Computed values

compound	symmetry	functional	interband ε2 at 0.5 eV	interband ε2 at 0.75 eV	interband ε2 at 1 eV	interband ε2 at 1.25 eV	interband ε2 at 1.5 eV	interband ε2 at 2 eV
Ca4Zn	I4/mmm	r²SCAN	49	31	15	13	9.6	4.0